First-principles data

Y8P3Te4Se (R-3m, no. 166) was studied in r2SCAN+rVV10, where its Y 4d orbital occupancy per atom equals 2.1, its P 3p orbital occupancy per atom equals 3.9, its occupied P 3p band centre relative to EF equals -3.48 eV, its Te 5s orbital occupancy per atom equals 1.6, its occupied Te 5s band centre relative to EF equals -12.39 eV and its Te 5p orbital occupancy per atom equals 4.6.
BaLaPt10 (Pmmm) was studied in r²SCAN, where its Pt 5d orbital occupancy per atom equals 9.0 and its occupied Pt 5d band centre relative to EF equals -3.18 eV.